First-principles data

We ran RPBE//r²SCAN+rVV10 on the reaction AsH2C(CH3)3(g) → AsHC(CH3)3* + H* (dissociative adsorption) at two top atoms that surface each other across a trough (bare Si and bare Si) on H/Si(110) surface, H-covered everywhere but the reaction site (1.25 nm² slab cell) (remark: not checked against measurements) and found that its reaction energy (from the separated reactants to the product) is -1.76 eV.
We ran r²SCAN+rVV10//rev-vdW-DF2 on the reaction CCHC(C)CHCCHC* → CCHC(C)CHC* + CHC* on Ru(10-11) (remark: not checked against measurements) and found that its reaction energy (each species adsorbed separately) is -0.25 eV.
We ran rev-vdW-DF2 on the *Si(CH3)2(OC(CH3)(CHC(CH3)(O))) → *acac + *Si(CH3)2 step on molybdenum (110) (acac: acetylacetonate) (remark: not checked against measurements) and found that its reaction energy (each species adsorbed separately) is -0.25 eV.
We ran rev-vdW-DF2 on the dissociation of adsorbed Al(C2H5)2(CH3O) into adsorbed Al(C2H5)2 and CH3O on the Al-terminated Al3Ta(110) surface (remark: this method puts whole depositions too far uphill) and found that its reaction energy (each species adsorbed separately) is 0.56 eV.
When loss of one Cl atom from adsorbed SiClI to the surface, forming SiI* and Cl*, on Si-terminated NiSi2(111) is calculated with optB88-vdW//rev-vdW-DF2 (remark: not checked against measurements), the reaction energy (each species adsorbed separately) is -0.33 eV.
We ran rev-vdW-DF2//r²SCAN+rVV10 on the reaction O-H* + TiCl4 → O-TiCl3* + HCl (first ligand exchange) on amorphous InGaZnO4 with 6.9 OH per nm² (1.16 nm² cell) (remark: not checked against measurements; one patch of a glass that a learned potential made; other bonds change too) and found that its reaction energy (from the separated reactants to the separated products) is -1.00 eV, its reaction energy (from the separated reactants to the adsorbed products, before desorption) is -1.07 eV and its desorption energy of the gaseous product is 0.07 eV.
When the dissociation of adsorbed CH2C(C)CH2 into adsorbed CH2CC and CH2 on the Al-terminated RuAl(100) surface is calculated with optB88-vdW//rev-vdW-DF2 (remark: not checked against measurements), the reaction energy (each species adsorbed separately) is 1.05 eV.
When loss of one F atom from adsorbed AlFI3 to the surface, forming AlI3* and F*, on Al-terminated Al3Ti(110) is calculated with r²SCAN+rVV10//rev-vdW-DF2 (remark: this method puts whole depositions too far uphill), the reaction energy (each species adsorbed separately) is -0.46 eV.
We ran r²SCAN+rVV10//rev-vdW-DF2 on the reaction IrF6* → IrF5* + F* on Si-terminated IrSi(011) (axes b < a < c) (remark: this method puts whole depositions too far uphill) and found that its reaction energy (each species adsorbed separately) is -2.90 eV.
When the reaction CH3NCH2* → CH3NCH* + H* on N/Ti-terminated TiN(100) is calculated with RPBE//rev-vdW-DF2 (remark: not checked against measurements), the reaction energy (each species adsorbed separately) is 0.66 eV.
We ran rev-vdW-DF2 on the elementary step IrCl* → Ir* + Cl* on Ir(111) in the presence of 9.7 preadsorbed O* per nm² (simulation cell of 1.03 nm² in the surface plane) (remark: this method puts whole depositions too far uphill; the layer rearranges into a higher form than its reference, and a lower one may exist; the search may have missed a lower arrangement of the layer) and found that its reaction energy (each species adsorbed separately) is 0.60 eV.
We ran rev-vdW-DF2 on the reaction SiHBr3* → SiBr3* + H* on Si-terminated hexagonal MoSi2(10-11) (remark: not checked against measurements; the surface itself rearranges) and found that its reaction energy (each species adsorbed separately) is -0.82 eV.
When the reaction CH2OH* → CH2* + OH* on Si-terminated tetragonal WSi2(112) is calculated with rev-vdW-DF2 (remark: not checked against measurements; the surface itself rearranges), the reaction energy (each species adsorbed separately) is -1.44 eV.
We ran rev-vdW-DF2 on the reaction Ni(cyclo[C(CHCH3)CHCHCHCH])* → Ni* + cyclo[C(CHCH3)CHCHCHCH]* on Al/Ni-terminated NiAl(110) precovered with 2.1 I per nm² (0.94 nm² cell) (remark: this method puts whole depositions too far uphill) and found that its reaction energy (each species adsorbed separately) is 0.66 eV.
We ran PBE0-D3(BJ) on r²SCAN+rVV10 geometries on the reaction Si-O + HBr → Si-Br + H-O of one molecule with one Si-O bond in SiO2 glass (on average for 3 bonds taken as representative) (remark: the same calculation in r2SCAN+rVV10 missed its lab check on reaction energies; a learned potential made the glass; at some sites the attacked bond doesn't fully break) and found that its reaction energy (from the free gas and the empty glass, negative if favourable) is 1.18 eV.
When the surface reaction SiICH3_ads → CH3_ads + SiI_ads on C54 TiSi2(111), Si termination is calculated with optB88-vdW//rev-vdW-DF2 (remark: not checked against measurements), the reaction energy (each species adsorbed separately) is 0.48 eV.